{"compound": "K2PdTeSe", "space_group": "Imm2", "method": "HSE06", "calculated least direct gap [eV]": 2.12}
{"compound": "HgZn7Te8", "space_group": "F-43m", "system": "(110) surface plane", "method": "r2SCAN", "surface energy [J/m²]": 0.28}
{"compound": "Tl2Ag2HgZn3As4Se12", "space_group": "P1", "method": "Boltzmann equation in r2SCAN", "share of the lattice thermal conductivity that is tunnelling between modes in r2SCAN at 300 K [%]": 52, "ratio of the best direction's lattice thermal conductivity to the worst's at 300 K by the Boltzmann equation in r2SCAN": 1.07, "lattice thermal conductivity in its worst direction at 300 K by the Boltzmann equation in r2SCAN [W/(m K)]": 0.28, "mean width of the phonons, as a share of their frequency, in r2SCAN at 300 K [%]": 4.9, "mean lattice thermal conductivity at 300 K by the Boltzmann equation in r2SCAN [W/(m K)]": 0.29}
{"compound": "LiInGa2", "space_group": "P4/mmm", "method": "r2SCAN", "calculated band gap [eV]": 0.00}
{"compound": "ScSiSe3", "space_group": "P-31m", "system": "temperature: 300", "method": "Boltzmann equation in r2SCAN+rVV10", "mean lattice thermal conductivity in r2SCAN with dispersion forces at 300 K [W/(m K)]": 7.8, "lattice thermal conductivity in its worst direction at 300 K by the Boltzmann equation in r2SCAN [W/(m K)]": 1.83, "ratio of the best direction's lattice thermal conductivity to the worst's at 300 K by the Boltzmann equation in r2SCAN": 5.90, "mean width of the phonons, as a share of their frequency, at 300 K by the Boltzmann equation in r2SCAN [%]": 0.90, "share of the lattice thermal conductivity that is tunnelling between modes at 300 K by the Boltzmann equation in r2SCAN [%]": 2.00}
{"compound": "Ti4VC5", "space_group": "I4/m", "system": "spin-orbit: if heavy", "method": "anisotropic Eliashberg theory in r2SCAN", "superconducting temperature by anisotropic Eliashberg theory in r2SCAN, with any correction for spin-orbit coupling [K]": 1.6}
{"compound": "SrPt2AuO6", "space_group": "Cmmm", "method": "r2SCAN", "volume [Å³ per atom]": 12.8}
{"compound": "calcite-type aluminium orthoborate", "method": "HSE06", "calculated band gap [eV]": 7.96}
{"compound": "Zr8O15", "space_group": "P1", "system": "(100) surface plane", "method": "r2SCAN", "remark": "may be polar", "surface energy [J/m²]": 1.12}
{"compound": "POF3 (trifluorophosphine oxide)", "space_group": "P-3m1", "method": "BSE on r2SCAN", "linear dichroism of the P K edge [Mb]": 1.71, "depth of the P K edge's first peak under the conduction band by the Bethe-Salpeter equation [eV]": 3.5}
{"compound": "Fr2GeO3", "space_group": "C2/m", "system": "temperature: 300", "method": "Boltzmann equation in r2SCAN", "mean width of the phonons, as a share of their frequency, at 300 K by the Boltzmann equation in r2SCAN [%]": 9.05}
{"compound": "SOF2 (thionyl difluoride)", "space_group": "P21/c", "method": "HSE06+D3", "calculated least direct gap [eV]": 7.16, "density [g/cm³]": 2.14, "energy above competing phases [meV/atom]": -30}
{"compound": "HgIn2Te2", "space_group": "P21/m", "method": "r2SCAN+rVV10", "density [g/cm³]": 7.55, "energy above competing phases [meV/atom]": 86, "cohesive energy [eV/atom]": 2.47, "states at Fermi level [per eV per atom]": 0.35}
{"compound": "Nb3S2", "space_group": "I4/mmm", "method": "r2SCAN", "spin polarisation of the current, negative for the minority spin [%]": 0.00, "lowest plasma frequency of any direction [eV]": 2.45, "highest plasma frequency of any direction [eV]": 5.12, "resistivity times mean free path [10⁻¹⁶ Ω m²]": 14.3, "resistivity times mean free path, along the best axis [10⁻¹⁶ Ω m²]": 10.7, "resistivity times mean free path, along the worst axis [10⁻¹⁶ Ω m²]": 43.0}
{"compound": "Ca2BAsN4", "space_group": "I-4", "system": "(121) surface plane", "method": "r2SCAN", "surface energy [J/m²]": 0.90}
{"compound": "CdBi2O", "space_group": "Pmna", "method": "r2SCAN", "volume [Å³ per atom]": 24.4}